{"compound": "monoclinic Tl2SiO5", "space_group": "C2/c", "method": "G₀W₀@r2SCAN (with r2SCAN's spin-orbit coupling added)", "calculated spin-orbit-corrected G0W0 minimum direct gap [eV]": 1.76, "calculated G0W0+SOC direct–fundamental gap difference [eV]": 0.04}
{"compound": "orthorhombic ZnSbO3F", "space_group": "Immm", "method": "r2SCAN+rVV10", "calculated band gap [eV]": 1.83}